hydrogenated amorphous silicon (a-Si:H) containing 10% hydrogen (H12Si108 supercell), reaction Si-H + NH3 → Si-NH2 + H2 of one molecule with one Si-H bond, at one 1.5 Å bond picked as typical, with the attacked Si bonded to H at 1.50, Si at 2.30, Si at 2.32 and Si at 2.32 Å, and the leaving H to 1 Si, at the transition state by r²SCAN+rVV10 (remark: a learned potential made the glass; the highest of 2 saddles) -> net Bader charge of the silicon atom under attack 0.50 e, net atomic charge of the leaving H from Bader analysis -0.52 e, Bader charge on the N atom of the molecule -1.44 e, Bader charge on the transferred H atom 0.47 e
surface reaction (CH3)2NNH2_ads → CH3N(CH2)NH2_ads + H_ads on Ru(0001) with 2.0 × 10¹⁴ cm⁻² of preadsorbed CH2CHCHCH2, surface cell area 1.02 nm² by RPBE//rev-vdW-DF2 -> transition-state energy relative to that on the clean surface, both referenced to the gas phase 0.77 eV